Computed values

Q: What does RPBE//rev-vdW-DF2 give for the loss of one H atom from adsorbed SiH3 to the Ru(10-11) surface, leaving SiH2* and H* (remark: not checked against measurements)?
A: The reaction energy for separately adsorbed reactants and products is -0.23 eV.

Q: What does harmonic transition-state theory on rev-vdW-DF2 give for the reaction CH3CCC(CH3)O* → CH3C(O)CCCH2* + H* on Ru/Si-terminated CsCl-type RuSi(110) (remark: this method missed its lab check on barriers)?
A: The log₁₀ of the forward rate constant kf (s⁻¹) at 200 °C is 6.2, the log₁₀ of the forward rate constant kf (s⁻¹) at 300 °C is 7.3, the log₁₀ of the forward rate constant kf (s⁻¹) at 400 °C is 8.1, the log10 kb (s⁻¹ per site, unit coverages) at 300 °C is 9.4 and the log10 of the reactive uptake coefficient per gas-surface collision at T = 300 °C is 0.0.

Task: estimate the BEEF-vdW on rev-vdW-DF2 geometries result for an ordered monolayer of the thiol C6HF5S (R-SH → RS* + ½ H2, R = pentafluorophenyl) on unmodified gold (111) (3.43 × 10¹⁴ molecules/cm², 2 per cell) (remark: this kind of calculation missed its lab check; without the metal adatoms that real thiolates bind; such changes were mostly too negative; without the herringbone reconstruction).
Answer: work function change upon coating 0.38 eV

Task: estimate the B2GP-PLYP-D3(BJ)//ωB97X-D3(BJ) result for Br atom loss from gaseous IrBr(CO) to form Ir(CO) (remark: not checked against measurements).
Answer: 0 K bond dissociation energy 2.76 eV